Calculated properties

| crystal | symmetry | functional | CBM effective mass [mₑ] |
|---|---|---|---|
| Fr2NaAlF6 | Fm-3m | GGA-PBEsol | 0.39 |